Cl_S (next to 3 W) in TaWS2Se2 (P3m1) (1 out of 8) was studied in r2SCAN+D3(BJ), where its density of states within about 0.4 eV of the Fermi level equals 0.365 states/eV per atom.

A film, in (001) orientation, of hafnium(IV) oxide (HfO2) (about 10 Å thick, with sulfur in place of the outermost oxygen) was studied in PBE, where its electron affinity equals 4.44 eV.

ordered Sn0.25Si0.75(11-20) surface (R3m) (H-terminated 4.0 Å slab) was studied in PBE, where its electron affinity equals 3.01 eV.

Within PBE, Ge_i⁰ in ordered Si0.5Ge0.25Sn0.25 (R3m) (52-atom supercell, referenced to the pure elements) (remark: doubtful) is found to have a formation energy of 2.66 eV.